Crystal  Case  Method  Remark  Highest temperature of the ALD window (scanned from 50 to 400 °C) [°C]
thermal ALD of Ru on Ru(10-11) from Ru(C6H6)(chd), then HCOOH  doses: 10 Pa for 2 s then 100 Pa for 10 s, with 5 s purges, chd: 1,3-cyclohexadiene  a mean-field microkinetic model on rev-vdW-DF2 (worse than guessing on published processes)  this model missed its lab check; the model has no sink for the precursor's carbon, so any that stays limits growth; no sign that the precursor is stable; the precursor may go on decomposing, so the real window may end far lower; the film may be impure  400